First-principles data

[PET-OMat-S (machine-learned potential)] K4Li2AsP in Amm2: Hill shear modulus = 9.88 GPa, isotropic Young's modulus in the Voigt–Reuss–Hill (VRH) scheme = 24.71 GPa, highest phonon frequency at q = 0 for the cell used in the calculation = 493.9 cm-1, alloy formation enthalpy from the Cmcm parent compounds K₂LiAs and K₂LiP = 0.413 meV/atom
[DFT (PBE)] hexagonal antiperovskite Ba₃NSb: average volume per atom = 34 Å³ per atom
[AM05] (0001) dhcp lanthanum metal surface in P6₃/mmc, 21.2 Å thin film: work function φ = 2.3 eV [experiment: La (α, hexagonal, P63/mmc): work function = 3.5 eV]
[HSE06@PBE] NaSbSeTe in R3m, (11-20) surface, 8.4 Å film: calculated minimum direct band gap = 1.667 eV
[HSE06@PBE] (101̄0) KTlCl₂ surface in P3̄m1, 3.7 Å thin film: EA = 2.2 eV
[DFT (PBE)] (100) LaSi₂TaO₈ surface in I4̄m2, 6.9 Å thin film (remark: doubtful: it includes the strain energy of another functional's geometry): surface energy σ = 0.4 J/m^2
[DFT (PBEsol)] (010) Ir₃Rh surface in C2/m, 5.4 Å thin film: surface energy σ = 3.3 J/m^2
[WC] LuSi₂NbO₈ in I4̄m2 (remark: doubtful: it includes the strain energy of another functional's geometry): E_f = -3.0 eV/atom
[AM05] rocksalt zirconium(III) nitride: DOS within ~0.2 eV of E_F = 0.316 states/eV per atom, average electron speed at the Fermi level = 10.67 10⁵ m/s
[HSE06@PBE] PbSb₂O₃S₃ in Cm, antimony-site germanium (Ge_Sb), 1 of 6 replaced: calculated E_LUMO − E_HOMO = 1.255 eV, net spin magnetisation per cell = 1 Bohr magnetons, maximum site-projected spin moment = 0.273 Bohr magnetons
[DFT (PBEsol)] RbLuF₄ in R3̄m, rubidium-site strontium (Sr_Rb), 1 of 4 replaced (remark: doubtful): net spin magnetisation per cell = 0.111 Bohr magnetons, maximum site-projected spin moment = 0.009 Bohr magnetons
[DFT (PBEsol)] RbSrCO3F, (11-20) film, about 8 Å thick: cell length a = 4.761 Å, unit-cell parameter b = 9.130 Å, average nearest-neighbor distance = 1.836 Å, distance between the outermost atomic planes = 7.390 Å
[DFT (PBEsol)] (101) bct indium metal surface, 16.2 Å thin film: work function φ = 3.9 eV [experiment: In (I4/mmm): work function = 4.09 eV (polycrystal, photoelectric effect)]
[DFT (PBE)] (112̄0) CdInAlO₄ surface in R3m, 8.4 Å thin film: EA = 4.7 eV
[DFT (PBEsol)] HfPdSi in Pnma, (010) surface, 3.9 Å film: average nearest-neighbor distance = 2.542 Å, film thickness (nucleus to nucleus) = 2.512 Å, shortest interatomic distance = 2.478 Å
[HSE06@PBE] In₃AlGa₂P₅As in P1: calculated E_gap = 1.4 eV
[DFT (PBE)] CrI3, sheet: EA = 4.5 eV
[r²SCAN+SOC] pyrite-type platinum dibismuthide, platinum-site silver (Ag_Pt), Ag doping level: 25%: DOS within ~0.4 eV of E_F = 0.406 states/eV per atom
[DFT (PBE)] InAlO₃ in R3m: cell length a = 3.276 Å, lattice parameter c = 18.14 Å
[DFT (PBE)] (100) RuPdGe₂ surface in P2₁, 4.8 Å thin film: valence band maximum below the vacuum level = 4.7 eV
[DFT (PBEsol)] CoPd in R-3m, (10-10) surface, 3.8 Å film: average nearest-neighbor distance = 2.449 Å, film thickness (nucleus to nucleus) = 2.824 Å, shortest interatomic distance = 2.306 Å
[MACE-MPA-0 (machine-learned potential)] PbSnSe₂ in R3̄m: average volume per atom = 29 Å³ per atom
[DFT (r2SCAN)] CoNiSi₄ in Fddd, neutral cobalt vacancy defect (Vac_Co), periodic cell with 24 atoms: DOS within ~0.4 eV of E_F = 0.225 states/eV per atom
[DFT (LDA)] PdPtSTe in R3m, 2D sheet, layer number N = 1: DOS within ~0.2 eV of E_F = 0.631 states/eV per atom
[vdW-DF-C09] Mo₄Se₇Te in Pm, neutral molybdenum vacancy defect (Vac_Mo) (site 2 of 4), periodic cell with 24 atoms: calculated E_LUMO − E_HOMO = 0.000 eV
[PBE+D3(BJ)] bulk Janus 3R-MoSSe, 2D sheet, N = 4 layers (remark: doubtful): work function φ = 3.6 eV
[MACE-MPA-0 (machine-learned potential)] Ta₂W₂CN₃ in P3m1: stiffness matrix element C44 = 84.77 GPa
[PBE+D3] Mg2SnSiN4 in I-4, (100) surface, 9.4 Å film: valence band maximum below the vacuum level = 4.9 eV
[SCAN] GeHfSiO₆ in P2: calculated E_gap = 5.0 eV
[DFT (PBEsol)] Cd4ZnSe3S2 in Cm: hole effective mass (harmonic mean over directions) = 0.203 mₑ, alloy formation enthalpy from the Cm parent compounds Cd₄ZnS₅ and Cd₄ZnSe₅ = 7.584 meV/atom
[revPBE+D3] CsRbCd₂F₆ in Fm3̄m: θ_D from elastic constants = 291.2 K
[DFT (PBEsol)] (112̄0) HfMoN₂ surface in P6̄m2, 7.3 Å thin film: work function φ = 4.1 eV